DFT results

We ran DFT (PBEsol) on Ce2MnN2Cl2 (I4/mmm) (+3% [001] uniaxial strain, lateral dimensions fixed) (remark: doubtful) and found that its net spin moment is 0.23 μ_B/atom.

We ran HSE06@PBE on MoSTe (R3m) and found that its calculated minimum direct band gap is 1.831 eV.